## triclinic Rb2Ag2ZrSe3S (space group P1, No. 1)
r2SCAN with spin–orbit coupling results
valence spin splitting: 23 meV
valence spin splitting coefficient α: 0.11 eV Å
conduction spin splitting: 0.00 meV

## triclinic (N2H6)2(N2H5)2(P6O18) (space group P-1, No. 2)
r2SCAN with spin–orbit coupling results
valence spin splitting: 0.00 meV
valence spin splitting coefficient α: 0.00 eV Å
conduction spin splitting: 0.00 meV
conduction spin splitting coefficient α: 0.00 eV Å

## Nb3SI4Cl3 (space group P3m1)
r2SCAN with spin–orbit coupling results
valence spin splitting: 0.00 meV
conduction spin splitting: 0.00 meV
conduction spin splitting coefficient α: 0.06 eV Å

## trigonal PdThTe2 (space group P3m1, No. 156)
r2SCAN with spin–orbit coupling results
valence spin splitting: 26 meV
valence spin splitting coefficient α: 0.33 eV Å
conduction spin splitting: 29 meV